{"compound": "hexagonal Ta4GaC3", "space_group": "P6_3/mmc, hexagonal", "system": "copper interstitial defect (Cu_{i})", "method": "DFT (r2SCAN)", "binding energy E_b of one inserted Cu atom [eV]": -0.94, "change in cell volume induced by one extra copper atom [Å³]": 7.6, "M_tot(host cell + one Cu atom) − M_tot(host cell) [μB]": 0.00}